Compound; Symmetry; System; Functional; Remark; Result
bixbyite In₂O₃; Ia3̄, cubic; Zr–vacancy complex (ZrIn–VO); DFT-r2SCAN; -; "lowest energy found at a separation of 3.83 Å relative to the nearest-neighbor pair (charge state +3) -0.32 eV; lowest energy found at a separation of 4.03 Å relative to the nearest-neighbor pair (charge state +3) -0.43 eV; lowest energy found at a separation of 4.28 Å relative to the nearest-neighbor pair (charge state +3) -0.48 eV; lowest energy found at a separation of 4.3 Å relative to the nearest-neighbor pair (charge state +3) -0.49 eV; lowest energy found at a separation of 4.31 Å relative to the nearest-neighbor pair (charge state +3) -0.37 eV; lowest energy found at a separation of 4.34 Å relative to the nearest-neighbor pair (charge state +3) -0.36 eV"
wurtzite GaN; P6₃mc, hexagonal; Al–P complex (AlGa–PN); DFT-r2SCAN; -; "lowest energy found at a separation of 3.23 Å relative to the nearest-neighbor pair (charge state 0) -0.22 eV; lowest energy found at a separation of 3.73 Å relative to the nearest-neighbor pair (charge state 0) -0.25 eV; lowest energy found at a separation of 3.74 Å relative to the nearest-neighbor pair (charge state 0) -0.26 eV; lowest energy found at a separation of 4.54 Å relative to the nearest-neighbor pair (charge state 0) -0.29 eV"
monoclinic ZrO₂; -; C–Ca complex (CO–CaZr); DFT-r2SCAN; -; "lowest energy found at a separation of 3.88 Å relative to the nearest-neighbor pair (charge state -4) -0.79 eV; lowest energy found at a separation of 4.05 Å relative to the nearest-neighbor pair (charge state -4) -0.71 eV; lowest energy found at a separation of 4.27 Å relative to the nearest-neighbor pair (charge state -4) -0.72 eV; lowest energy found at a separation of 4.4 Å relative to the nearest-neighbor pair (charge state -4) -0.81 eV; lowest energy found at a separation of 4.47 Å relative to the nearest-neighbor pair (charge state -4) -0.72 eV; lowest energy found at a separation of 4.52 Å relative to the nearest-neighbor pair (charge state -4) -0.53 eV"
beta-Si₃N₄; -; Al–Mg complex (AlSi–MgSi); DFT-r2SCAN; -; lowest energy found at a separation of 3.89 Å relative to the nearest-neighbor pair (charge state -3) -0.67 eV
B4 ZnO; -; Mg–Na complex (MgZn–NaZn); DFT-r2SCAN; -; lowest energy found at a separation of 4.56 Å relative to the nearest-neighbor pair (charge state -1) -0.01 eV
3C-SiC; F-43m; C on Si's site next to O on C's site; DFT-r2SCAN; -; lowest energy found at a separation of 3.61 Å relative to the nearest-neighbor pair (charge state +2) 1.47 eV
monoclinic InGaZnO₄; P2/m, monoclinic; Mg–N complex (MgZn–NO), an ordered alloy; DFT-r2SCAN; -; "lowest energy found at a separation of 3.79 Å relative to the nearest-neighbor pair (charge state -1) -0.09 eV; lowest energy found at a separation of 3.85 Å relative to the nearest-neighbor pair (charge state -1) -0.10 eV; lowest energy found at a separation of 4.04 Å relative to the nearest-neighbor pair (charge state -1) -0.11 eV; lowest energy found at a separation of 5.02 Å relative to the nearest-neighbor pair (charge state -1) -0.10 eV"
2H-MoS2; P63/mmc; Nb on Mo's site next to a vacancy of S; DFT-r2SCAN; -; "lowest energy found at a separation of 3.98 Å relative to the nearest-neighbor pair (charge state -1) 0.03 eV; lowest energy found at a separation of 4.61 Å relative to the nearest-neighbor pair (charge state -1) 0.07 eV; lowest energy found at a separation of 5.08 Å relative to the nearest-neighbor pair (charge state -1) 0.04 eV"
wurtzite AlN; -; C–Mg complex (CN–MgAl); DFT-r2SCAN; -; "lowest energy found at a separation of 3.08 Å relative to the nearest-neighbor pair (charge state -2) -0.57 eV; lowest energy found at a separation of 3.64 Å relative to the nearest-neighbor pair (charge state -2) -0.55 eV; lowest energy found at a separation of 4.37 Å relative to the nearest-neighbor pair (charge state -2) -0.54 eV"
baddeleyite-type HfO₂; -; Ca–Mg complex (CaHf–MgHf); DFT-r2SCAN; Ca_Hf–Mg_Hf(-4) may not be converged; lowest energy found at a separation of 4.54 Å relative to the nearest-neighbor pair (charge state -4) -0.13 eV
h-BN; P63/mmc; C on B's site next to C on N's site; DFT-r2SCAN; -; "lowest energy found at a separation of 2.89 Å relative to the nearest-neighbor pair (charge state 0) 1.74 eV; lowest energy found at a separation of 3.33 Å relative to the nearest-neighbor pair (charge state 0) 2.24 eV"
rutile SnO2; P42/mnm; F on O's site next to Ga on Sn's site; DFT-r2SCAN; -; "lowest energy found at a separation of 3.61 Å relative to the nearest-neighbor pair (charge state 0) 0.43 eV; lowest energy found at a separation of 3.81 Å relative to the nearest-neighbor pair (charge state 0) 0.50 eV; lowest energy found at a separation of 4.26 Å relative to the nearest-neighbor pair (charge state 0) 0.47 eV; lowest energy found at a separation of 4.67 Å relative to the nearest-neighbor pair (charge state 0) 0.43 eV; lowest energy found at a separation of 4.83 Å relative to the nearest-neighbor pair (charge state 0) 0.46 eV"